Q: What does BLYP give for SnSSe in No. 109 ([110] axis strained by +1.5%, remaining dimensions unchanged)?
A: The calculated min. direct gap is 0.682 eV.

Task: estimate the OFR2 result for NaAuSnSe$_2$ in No. 13.
Answer: calculated min. direct gap 1.667 eV